{"compound": "BiVO₂(SeO₃)₂", "space_group": "P2₁/c, no. 14", "method": "r²SCAN", "cohesive energy (Ec) [eV atom⁻¹]": 4.32}